Computed values

BeZn3S4 (space group R3m) by AM05+U (remark: doubtful: it includes the strain energy of another functional's geometry) -> ΔE (vs. P-43m phase) 13.82 meV atom⁻¹